Calculated properties

- titanium(IV) chloride (TiCl<sub>4</sub>) [P2/c, No. 13], constrained to the HfCl<sub>4</sub> lattice: vdW-DF-cx directional harmonic mean hole mass ⟨1/m<sub>h</sub>*⟩⁻¹ 3.045 m_0
- monoclinic hafnia, -0.5% isotropic strain within the (100) plane: LDA (VWN) directional harmonic mean hole mass ⟨1/m<sub>h</sub>*⟩⁻¹ 2.420 m_0